Computed values

| crystal | symmetry | method | shear modulus of elasticity [GPa] | elastic modulus [GPa] |
|---|---|---|---|---|
| CoGaSc₂ | Fm3̄m | r2SCAN meta-GGA | 58 | 144 |